SiO$_2$(101) surface (α-cristobalite) bearing 4.9 OH/nm² as single silanols, reaction O-SiH2I* + H2O → O-SiH2(OH)* + HI (co-reactant's ligand exchange; following O-H* + SiH2I2 → O-SiH2I* + HI; the grafted Si is bonded to one O of the surface), cell cross-section 1.63 nm² parallel to the surface by r2SCAN+rVV10 (remark: this method missed its lab check on barriers; the saddle covers only part of the step) => forward reaction barrier from the adsorbed state 0.56 eV, transition-state energy relative to the separated reactants -0.19 eV, reverse activation energy from an intermediate 0.74 eV